Calculations on ZrTiO4 (I41md) with PBEsol+U yield a directionally averaged hole effective mass (harmonic mean) of 1.995 m₀.
With DFT-PBEsol, we obtain for Y3PdNiCuAl3 (P-6) a heat of formation of -0.7 eV per atom.